Computed values

[r2SCAN-D4/SMD//B3LYP-D4 with no outer waters] the aqueous equilibrium [La(H2O)9]³⁺ + C2H4O7P2⁴⁻ ⇌ [La(C2H4O7P2)(H2O)5]⁻ + 4 H2O, ligand, in any protonation state: 1-hydroxyethane-1,1-diphosphonate (remark: the same calculation in ωB97M-V/SMD missed its lab check; the method's mean absolute error on like measurements is 8.8 log units): log10 of the binding constant at 25 °C = 27.8